Calculated properties

crystal, space group, case, method, remark, result, measured
Ti6CN5, P2/m, -, GFN1-xTB (tight binding), -, bulk modulus B 240 GPa, -
(100)-oriented Ga2KZn2 surface, P4/nmm, slab thickness = 4.4 Å, LDA, -, density of electronic states g(E) within roughly 0.2 eV on either side of the Fermi level 0.413 states/eV per atom, -
Sb2SeTe2, R3m, "two-dimensional structure, 1L", LDA, doubtful, conduction band minimum below the vacuum level 4.89 eV, -
RbC8, P6/mmm, "(10-10) surface, 8.5 Å film", LDA, -, calculated band gap 0.00 eV, "bulk RbC8 (Fddd): band gap = 0 eV (a metal, no gap)"
Ga2STe, P-6m2, "neutral Ga_{S} center, (0001) biaxial strain ε = +1.5% (indexed on the ordered crystal's axes), 32 atoms per cell, elemental reference states", PET-OMat-S+D3(BJ) (machine-learned potential), -, formation energy 2.45 eV, -
Co2NiRuSi8, P4/mmm, -, GFN1-xTB (tight binding), doubtful: it relaxed to a cell whose proportions differ from the given one's by over 8%, transverse sound velocity vt of the polycrystalline aggregate 2.403 km/s; Debye temperature ΘD from the average sound velocity 330.6 K, -
(11-20)-oriented alpha-germanium(II) telluride surface, R3m, slab thickness = 4.2 Å, RPBE, -, calculated minimum vertical band gap 0.747 eV, -
(010)-oriented AlGaIn2N4 surface, Cm, slab thickness = 5.0 Å, HSE06@PBE, -, calculated band gap 1.68 eV, -
Cd3S4Zn, P3m1, "neutral V_{Cd} center (site 1 of 3), 32-atom host supercell, chemical potentials taken from the elemental phases", revPBE, doubtful: it includes the strain energy of another functional's geometry, formation energy 3.41 eV, -
Ge3N8Si3, C2, -, r2SCAN, doubtful: it includes the strain energy of another functional's geometry, heat of formation -0.64 eV atom⁻¹, -
LuSi2, P6/mmm, "(11-20) surface, 4.1 Å film", PBEsol, -, density of electronic states g(E) within roughly 0.2 eV on either side of the Fermi level 0.773 states/eV per atom, -
Pb4Se3Te, Pm-3m, -, LDA, doubtful, isotropic shear modulus μ (Hill approximation) 32.89 GPa; Young's modulus (Voigt–Reuss–Hill average) 82.77 GPa; Voigt-Reuss-Hill Poisson ratio ν_VRH 0.258; polycrystalline P-wave velocity 3.396 km/s; transverse sound velocity vt of the polycrystalline aggregate 1.938 km/s; Debye temperature ΘD from the average sound velocity 210.4 K, -